o-HfO2 (Pca21), Ti_Hf, charge +1, spin 1/2, about C1 symmetry, nucleus: Hf with 7 O at 2.02 to 2.22 Å, 3.16 Å from the atom with the most spin; r²SCAN on HSE06 geometries (remark: hardly checked against measurements for such a metal; a lower, rearranged state exists; the electron may be partly the host's own; the isotropic part lacks core polarization); isotropic component of the ¹⁷⁷Hf hyperfine tensor -5.13 MHz; dipolar ¹⁷⁷Hf hyperfine coupling constant T (A∥ = a_iso + 2T) 0.22 MHz